1. low-density non-crystalline InGaZnO4 (mass density 5.24 g/cm³), In atom (bonded to 5 O; 2.62 Å from the defect) at an O vacancy holding two H (charge +2; as one H on metal and a hydroxyl; the missing O was bonded to 2 In and 2 Zn; nearest metals Zn at 1.9 Å, Zn at 2.0 Å, In at 2.3 Å, In at 2.7 Å and Ga at 3.5 Å): r2SCAN (remark: not checked against measurements; a learned potential made the glass; without the cell's charged background, about 0.2 eV higher per unit of positive charge; with the core hole its sign may differ) initial-state In 1s binding energy relative to the average for indium in the defect-free film 0.08 eV, initial-state chemical shift of the In 1s XPS binding energy from the same atom's defect-free value -0.26 eV